Calculated properties

With HSE06 hybrid DFT, we obtain for germanium(IV) nitride in P-43m a calculated least direct gap of 3.16 eV and a calculated band gap with spin-orbit coupling of 3.16 eV.
With HSE06 hybrid DFT, we obtain for AlSiSe in R-3m a calculated least direct gap of 2.35 eV and a calculated band gap with spin-orbit coupling of 1.75 eV.